Simulation summary

* Chevrel-phase Mo6YSe8, phosphorus incorporated on the selenium sublattice (P_{Se}) (next to 3 Mo and 1 Y), substituted fraction x = 1/16: HISS mean density of states in a window of roughly ±0.4 eV centred on EF 0.233 states/eV per atom
* Al6CoLa (space group P4/mmm, #123), gallium incorporated on the aluminum sublattice (Ga_{Al}) (5-fold site), substituted fraction x = 1/24: SCAN+rVV10 mean density of states in a window of roughly ±0.4 eV centred on EF 0.362 states/eV per atom